Simulation summary

PBEsol predicts that AlNbO$_{4}$ in Pnc2 (+2.4% uniaxial strain along [100], other dimensions held) has a ΔE vs. the undeformed cell of 6.678 meV/atom and an axial stress under uniaxial loading (tensile positive) of 8.724 GPa. PBEsol gives MgCdZn$_{4}$Se$_{2}$Te$_{4}$ in C222 (+2.4% shear strain between [100] and [010]) a ΔE vs. the undeformed cell of 1.206 meV/atom and a shear stress component of 0.580 GPa. MACE-MPA-0 (machine-learned potential) gives HgZn$_{3}$S$_{2}$Se$_{2}$ in Pm (+2% uniaxial strain along [100]) a ΔE vs. the undeformed cell of 2.713 meV/atom and an axial stress under uniaxial loading (tensile positive) of 1.846 GPa. GFN1-xTB (tight binding) gives w-InN (-1.5% biaxial strain in the (10-10) plane) a ΔE vs. the undeformed cell of 3.141 meV/atom and a ⟨σ$_{∥}$⟩ (tension positive) of -1.953 GPa. PBEsol predicts that Ca$_{3}$Al$_{2}$As$_{4}$ in C2/c (+1.2% biaxial strain in the (010) plane) has a ΔE vs. the undeformed cell of 2.282 meV/atom and a ⟨σ$_{∥}$⟩ (tension positive) of 1.250 GPa. LDA predicts that half-Heusler YPdSb (-3.6% biaxial strain in the (001) plane) has a ΔE vs. the undeformed cell of 34.95 meV/atom and a ⟨σ$_{∥}$⟩ (tension positive) of -7.166 GPa. SG4 predicts that L12 Pd$_{3}$Sn (-1.5% biaxial strain in the (111) plane) has a ΔE vs. the undeformed cell of 7.437 meV/atom and a ⟨σ$_{∥}$⟩ (tension positive) of -5.274 GPa. r2SCAN predicts that In$_{3}$GaP$_{3}$Sb in R3m (+3% uniaxial strain along [1-100]) has a ΔE vs. the undeformed cell of 6.808 meV/atom and an axial stress under uniaxial loading (tensile positive) of 2.762 GPa. r²SCAN+D3(BJ) gives Ga$_{2}$TeSe in P$\bar{6}$m2 (-1.2% uniaxial strain along [11-20]) a ΔE vs. the undeformed cell of 1.049 meV/atom and an axial stress under uniaxial loading (tensile positive) of -1.035 GPa. r²SCAN+D3(BJ) gives MgSnO3 in P21/m (-3% biaxial strain in the (001) plane) a ΔE vs. the undeformed cell of 11.66 meV/atom and a ⟨σ$_{∥}$⟩ (tension positive) of -4.752 GPa. r2SCAN predicts that In$_{2}$Ga$_{2}$PAs$_{3}$ in R3m (+3% biaxial strain in the (10-10) plane, other dimensions held) has a ΔE vs. the undeformed cell of 20.85 meV/atom and a ⟨σ$_{∥}$⟩ (tension positive) of 4.156 GPa. MS-PBEl gives MgZn2SeTe2 in P3m1 (+2.4% uniaxial strain along [0001]) a ΔE vs. the undeformed cell of 2.898 meV/atom and an axial stress under uniaxial loading (tensile positive) of 1.449 GPa. r2SCAN predicts that Sr3Ti2ZrO9 in P-3m1 (+1.2% biaxial strain in the (0001) plane) has a ΔE vs. the undeformed cell of 3.897 meV/atom and a ⟨σ$_{∥}$⟩ (tension positive) of 4.058 GPa. MACE-MPA-0 (machine-learned potential) predicts that NiPt$_{5}$Fe$_{2}$ in I4/mmm (-1.2% biaxial strain in the (001) plane) has a ΔE vs. the undeformed cell of 4.491 meV/atom and a ⟨σ$_{∥}$⟩ (tension positive) of -4.276 GPa. r2SCAN gives Ga3N2As in P3m1 (+2% biaxial strain in the (10-10) plane) (remark: doubtful) a ΔE vs. the undeformed cell of 8.891 meV/atom. PET-OMat-S (machine-learned potential) predicts that Li2S in Pnma (-1.5% biaxial strain in the (100) plane) has a ΔE vs. the undeformed cell of 1.938 meV/atom and a ⟨σ$_{∥}$⟩ (tension positive) of -1.514 GPa. r²SCAN+D3(BJ)+SOC gives InGaSb$_{2}$ in P$\bar{4}$m2 (+1.8% shear strain between [110] and [001]) a ΔE vs. the undeformed cell of 0.993 meV/atom and a shear stress component of 0.578 GPa. r2SCAN predicts that Ga$_{4}$Al$_{3}$P$_{3}$Sb$_{4}$ in R3m (+2.25% shear strain between [0001] and [1-100]) has a ΔE vs. the undeformed cell of 1.391 meV/atom and a shear stress component of 0.793 GPa. PBEsol predicts that B$_{4}$P$_{3}$Sb in Amm2 (-0.75% uniaxial strain along [001]) has a ΔE vs. the undeformed cell of 0.611 meV/atom and an axial stress under uniaxial loading (tensile positive) of -1.923 GPa. r2SCAN gives Sr2P2O7 in C2/m (+2.25% shear strain between [001] and [010]) a ΔE vs. the undeformed cell of 0.709 meV/atom and a shear stress component of 0.689 GPa. r2SCAN predicts that PbSe$_{2}$ in I4/mcm (-0.75% biaxial strain in the (001) plane) has a ΔE vs. the undeformed cell of 0.978 meV/atom and a ⟨σ$_{∥}$⟩ (tension positive) of -0.762 GPa. PBEsol+D3(BJ) predicts that BaLuO6I in P312 (+3% biaxial strain in the (0001) plane) has a ΔE vs. the undeformed cell of 17.93 meV/atom and a ⟨σ$_{∥}$⟩ (tension positive) of 5.952 GPa. r²SCAN+rVV10 gives In$_{4}$AlP$_{4}$Sb in Imm2 (-0.75% uniaxial strain along [010]) a ΔE vs. the undeformed cell of 0.419 meV/atom and an axial stress under uniaxial loading (tensile positive) of -0.693 GPa. AM05 gives Cu$_{2}$CdSiSTe$_{2}$Se in Cm (+1.2% shear strain between [100] and [010]) a ΔE vs. the undeformed cell of 0.155 meV/atom and a shear stress component of 0.170 GPa. r2SCAN predicts that c-Zr$_{3}$N$_{4}$ in I$\bar{4}$3d (-1% biaxial strain in the (001) plane) has a ΔE vs. the undeformed cell of 3.021 meV/atom and a ⟨σ$_{∥}$⟩ (tension positive) of -4.486 GPa. rigid-ion Morse (force field) gives rock-salt SrO in Fm$\bar{3}$m (-0.5% uniaxial strain along [110]) a ΔE vs. the undeformed cell of 0.117 meV/atom and an axial stress under uniaxial loading (tensile positive) of -0.440 GPa. PET-OMat-S (machine-learned potential) gives Nb3W2Mo in P2/m (+1.5% uniaxial strain along [001]) a ΔE vs. the undeformed cell of 2.017 meV/atom and an axial stress under uniaxial loading (tensile positive) of 2.454 GPa. optB88-vdW predicts that alpha-GeTe (+2.25% shear strain between [0001] and [1-100]) has a ΔE vs. the undeformed cell of 1.050 meV/atom and a shear stress component of 0.486 GPa. PBEsol gives MgCd3SeTe3 in P3m1 (-1.5% uniaxial strain along [11-20]) a ΔE vs. the undeformed cell of 0.873 meV/atom and an axial stress under uniaxial loading (tensile positive) of -0.576 GPa. LDA predicts that BaCu$_{2}$GeSe$_{4}$ in I222 (+1.5% biaxial strain in the (001) plane, other dimensions held) has a ΔE vs. the undeformed cell of 3.178 meV/atom and a ⟨σ$_{∥}$⟩ (tension positive) of 1.425 GPa. PBEsol gives Ba2MgS2Br2 in I4/mmm (-2% biaxial strain in the (100) plane) a ΔE vs. the undeformed cell of 6.244 meV/atom and a ⟨σ$_{∥}$⟩ (tension positive) of -1.846 GPa. PET-OMat-S (machine-learned potential) predicts that Mo$_{2}$Si$_{3}$C$_{5}$ in R3m (+1% biaxial strain in the (0001) plane) has a ΔE vs. the undeformed cell of 2.649 meV/atom and a ⟨σ$_{∥}$⟩ (tension positive) of 3.749 GPa.